First-principles data

Na2SiSeO6 [No. 146]; evGW0@r2SCAN; computed min. direct gap 6.623 eV